Calculated properties

crystal & space group & case & theory & mean outward relaxation of the nearest neighbours around the defect [Å] & largest host-atom relaxation distance [Å] \\
\hline
ordered Hg$_{0.8}$Zn$_{0.2}$Te & Cm, monoclinic & neutral Vac$_{\mathrm{Hg}}$ defect (site 3 of 4), 30-atom cell & GGA-PBEsol & -0.312 & 0.323 \\
Sc$_5$InN$_6$ & P2/m, monoclinic & neutral Vac$_{\mathrm{Sc}}$ defect (site 1 of 3), 24-atom cell & GGA-PBE & 0.138 & 0.140 \\